KAuO2 (potassium aurate) (space group #164) was studied in PBE (remark: doubtful: it includes the strain energy of another functional's geometry), where its ΔE_f equals -0.4 eV atom⁻¹.

Zr3TiS8 (space group #25) was studied in LDA (remark: doubtful: it includes the strain energy of another functional's geometry), where its ΔE_f equals -1.5 eV atom⁻¹.

Y4As2Te3 (space group #187) was studied in PBEsol, where its ΔE_f equals -1.0 eV atom⁻¹.

Within MACE-MPA-0 (machine-learned potential), GePb9 (space group #160) is found to have a ΔE_f of 0.3 eV atom⁻¹.

Within r²SCAN+rVV10, AlBN2 (space group Amm2) (remark: doubtful: it includes the strain energy of another functional's geometry) is found to have a ΔE_f of -0.9 eV atom⁻¹.

Within PBEsol, BiPb2NbO6 (space group #123) is found to have a ΔE_f of -1.5 eV atom⁻¹.

BaZn2CTe (space group #156) was studied in MS2 (remark: doubtful: it includes the strain energy of another functional's geometry), where its ΔE_f equals 0.0 eV atom⁻¹.

HfZrRuN3 (space group #11) was studied in revTPSS (remark: doubtful: it includes the strain energy of another functional's geometry), where its ΔE_f equals -1.1 eV atom⁻¹.

Within PBEsol, MgCu2CoO4 (space group #6) is found to have a ΔE_f of -1.0 eV atom⁻¹.

VReS4 (space group #187) was studied in PBE+D3(BJ), where its ΔE_f equals -0.7 eV atom⁻¹.

Within PBE, Hf9Fe8Ni3 (space group #87) is found to have a ΔE_f of -0.3 eV atom⁻¹.

Cr5VC4 (space group #164) was studied in PET-OMat-S (machine-learned potential), where its ΔE_f equals 0.0 eV atom⁻¹.

Within r²SCAN+D3(BJ), In3GaSe4 (space group P3m1) (remark: doubtful: it includes the strain energy of another functional's geometry) is found to have a ΔE_f of -0.6 eV atom⁻¹.

InAl2BN4 (space group #6) was studied in rSCAN (remark: doubtful: it includes the strain energy of another functional's geometry), where its ΔE_f equals -0.8 eV atom⁻¹.

CoNiSi4 (space group #227) was studied in SevenNet-0 (machine-learned potential), where its ΔE_f equals -0.4 eV atom⁻¹.

Y3Sc2BN6 (space group P2/m) was studied in PBEsol, where its ΔE_f equals -1.2 eV atom⁻¹.

AgAlC2O6 (space group #148) was studied in BLYP, where its ΔE_f equals -1.7 eV atom⁻¹.

Hf5P5O2 (space group #12) was studied in AM05, where its ΔE_f equals -1.6 eV atom⁻¹.

AuGaSeTe (space group #24) was studied in PET-OMat-S (machine-learned potential), where its ΔE_f equals -0.3 eV atom⁻¹.

SbNb2PO10 (space group #6) was studied in PBE, where its ΔE_f equals -2.0 eV atom⁻¹.

Within r2SCAN, Hf2SSe3 (space group P3m1) (remark: doubtful: it includes the strain energy of another functional's geometry) is found to have a ΔE_f of -1.6 eV atom⁻¹.

21R-silicon carbide (space group #160) was studied in PET-OMat-S (machine-learned potential), where its ΔE_f equals -0.3 eV atom⁻¹. Measurements on SiC (phase not stated) find a formation enthalpy of -65.3 kJ/mol (298 K).

Within r2SCAN, K3PCl6 (space group #225) is found to have a ΔE_f of -1.5 eV atom⁻¹.

Within PET-OMat-S (machine-learned potential), Mg3FeTe4 (space group #115) is found to have a ΔE_f of -0.6 eV atom⁻¹.

Within PBE, Pb5SSe4 (space group #166) is found to have a ΔE_f of -0.6 eV atom⁻¹.

BaHoFe2O5 (space group Pmma) was studied in PBE+U, where its ΔE_f equals -2.6 eV atom⁻¹.

Within MACE-MPA-0+D3(BJ) (machine-learned potential), BaO6BrCl (space group Cc) is found to have a ΔE_f of -1.0 eV atom⁻¹.

Within MACE-MPA-0 (machine-learned potential), AsO2 (space group P42/mnm) is found to have a ΔE_f of -1.0 eV atom⁻¹. Experimentally, As2O4 (phase not stated) has a formation enthalpy of -176 kcal/mol, or -1.27 eV/atom (298 K).

Within PBE, ScGaAlN3 (space group #107) is found to have a ΔE_f of -1.0 eV atom⁻¹.

Within MACE-MPA-0 (machine-learned potential), TbZn2Ga (space group #225) is found to have a ΔE_f of -0.3 eV atom⁻¹.

Within r2SCAN, Zn2SSe (space group #156) is found to have a ΔE_f of -0.9 eV atom⁻¹.

Ba4MoMn3O12 (space group Im-3m) was studied in PBE+U, where its ΔE_f equals -2.6 eV atom⁻¹.